DFT results

Compound & Method & Remark & Result \\
\hline
Pb(111) in contact with zircon-structured YPO$_4$(100) & r2SCAN+rVV10 with HSE06 band edges & - & electron barrier 3.38 eV \\
P63/mmc Ti3AlC2(0001) on Pnma LaYO3(110) & r2SCAN+rVV10 with HSE06 band edges & this method failed a lab check: a barrier's change between two metals on one substrate & electron barrier 1.78 eV; hole barrier 4.57 eV \\
monolayer antimonene on PtTe2 & r2SCAN+rVV10 with HSE06 band edges & this method failed a lab check: a barrier's change between two contacts, against spectra & electron barrier 0.882 eV; hole barrier 0.587 eV \\
I41md NbP(101) on F-43m BeS(110) & r2SCAN+rVV10 with HSE06 band edges & this method failed a lab check: a barrier's change between two metals on one substrate & electron barrier 1.19 eV; hole barrier 2.89 eV \\
Re$_3$B on GaN(0001) & r2SCAN with HSE06 band edges & this method failed its lab check & electron barrier 0.96 eV; hole barrier 2.19 eV \\
monolayer GaTe on Bi(01-12) & r2SCAN+rVV10 with HSE06 band edges & this method failed a lab check: a barrier's change between two contacts, against spectra & electron barrier 0.515 eV; hole barrier 1.608 eV \\
Fm-3m Ag(111) on R-3c InF3(0001) & r2SCAN+rVV10 with HSE06 band edges & this method failed a lab check: a barrier's change between two metals on one substrate & electron barrier 1.42 eV; hole barrier 5.02 eV \\
I4/m CsAgO(110) contacted by Pm$\bar{3}$m HoHg(110) & r2SCAN+rVV10 with HSE06 band edges & this method failed a lab check: a barrier's change between two metals on one substrate; 4f levels left out & electron barrier 0.22 eV; hole barrier 2.51 eV \\
Zr$_2$Pd on ZnO(10$\bar{1}$0) & r2SCAN with HSE06 band edges & this method failed its lab check & electron barrier -0.15 eV; hole barrier 2.65 eV \\
a-Si$_{0.8}$Mg$_{0.2}$O$_{1.8}$/GaN insulator-semiconductor interface & r2SCAN with hybrid band edges & a learned potential made the glass; this method failed a lab check: barrier for electrons & electron barrier 3.749 eV \\
Mg$_2$Au on CdZnTe$_2$(001) & r2SCAN with HSE06 band edges & this method failed its lab check & electron barrier 0.44 eV; hole barrier 1.04 eV \\
HfGa$_2$ on Si(110) & r2SCAN with HSE06 band edges & this method failed its lab check & electron barrier 0.34 eV; hole barrier 0.78 eV \\
single-layer HfS$_2$ in contact with Ta(111) & r2SCAN+rVV10 with HSE06 band edges & the sheet didn't stay whole; this method failed a lab check: a barrier's change between two contacts, against spectra & electron barrier 0.524 eV; hole barrier 1.529 eV \\
ErAs on Cd$_2$SeTe(001) & r2SCAN with HSE06 band edges & this method failed a lab check: a barrier's change between two contacts on one III–V crystal; this method failed a lab check: a barrier's change between two nitrides or other such compounds on Si or Ge; 4f levels left out & electron barrier 0.21 eV; hole barrier 0.89 eV \\
P6$_3$22 BaAl$_2$O$_4$(0001) contacted by P6$_3$/mmc Ti$_3$Al(0001) & r2SCAN+rVV10 with HSE06 band edges & this method failed a lab check: a barrier's change between two metals on one substrate & electron barrier 1.18 eV; hole barrier 4.45 eV \\
amorphous Ti0.8Sr0.2O1.8 on 4H-SiC & r2SCAN with hybrid band edges & a learned potential made the glass; this method failed a lab check: barrier for electrons & electron barrier -0.282 eV \\
Pna2$_1$ ZnCl$_2$(010) contacted by Cmcm CrB(010) & r2SCAN+rVV10 with HSE06 band edges & this method failed a lab check: a barrier's change between two metals on one substrate & electron barrier 1.62 eV; hole barrier 3.95 eV \\
La on In$_2$AsP(110) & r2SCAN with HSE06 band edges & this method failed a lab check: a barrier's change between two contacts on one III–V crystal; this method failed a lab check: a barrier's change between two nitrides or other such compounds on Si or Ge & electron barrier 0.05 eV; hole barrier 0.70 eV \\
AuAl$_2$ on GaN(0001) & r2SCAN with HSE06 band edges & this method failed its lab check & electron barrier 0.53 eV; hole barrier 2.62 eV \\
Fm$\bar{3}$m GeTe(100) contacted by Pnma SrNbO$_3$(010) & r2SCAN+rVV10 with HSE06 band edges & this method failed a lab check: a barrier's change between two metals on one substrate & electron barrier -0.25 eV; hole barrier 0.53 eV \\
PtZn on Si(110) & r2SCAN with HSE06 band edges & this method failed its lab check & electron barrier 0.60 eV; hole barrier 0.52 eV \\
amorphous Al0.5Hf0.5O1.5N0.17 on 4H-SiC & r2SCAN with hybrid band edges & a learned potential made the glass; this method failed a lab check: barrier for electrons & electron barrier 0.97 eV \\
TiSi on Si(111), with segregated Hf & r2SCAN with HSE06 band edges & this method failed its lab check & electron barrier 0.42 eV; hole barrier 0.70 eV \\
single-layer WSi$_2$N$_4$ in contact with Sc(10$\bar{1}$0) & r2SCAN+rVV10 with HSE06 band edges & this method failed a lab check: a barrier's change between two contacts, against spectra & electron barrier 0.059 eV; hole barrier 2.635 eV \\
CuZn(110) on Si3N4(0001) (β-silicon nitride structure) & r2SCAN+rVV10 with HSE06 band edges & - & electron barrier 3.71 eV \\
a-B$_{0.8}$Y$_{0.2}$O$_{1.5}$/GaN insulator-semiconductor interface & r2SCAN with hybrid band edges & a learned potential made the glass; this method failed a lab check: barrier for electrons & electron barrier 3.799 eV \\
YSi on Si(111), with segregated O & r2SCAN with HSE06 band edges & this method failed its lab check & electron barrier 0.56 eV; hole barrier 0.56 eV \\
Cu$_2$Sb on 4H-SiC(000$\bar{1}$) & r2SCAN with HSE06 band edges & this method failed its lab check & electron barrier 1.88 eV; hole barrier 1.26 eV \\
MoSi$_2$ on Si(111), with segregated Ti & r2SCAN with HSE06 band edges & this method failed its lab check & electron barrier 0.66 eV; hole barrier 0.46 eV \\
a-Si$_2$Y$_2$O$_7$/InGaAs$_2$ insulator-semiconductor interface & r2SCAN with hybrid band edges & a learned potential made the glass; this method failed its lab check & electron barrier 3.57 eV; hole barrier 3.207 eV \\
monolayer MoTe2 on Pd(100) & r2SCAN+rVV10 with HSE06 band edges & this method failed a lab check: a barrier's change between two contacts, against spectra & electron barrier 0.839 eV; hole barrier 0.536 eV \\
amorphous Pr0.9Hf0.1O1.55 on InGaAs2 & r2SCAN with hybrid band edges & a learned potential made the glass; this method failed its lab check; 4f levels left out & electron barrier 2.492 eV; hole barrier 1.83 eV \\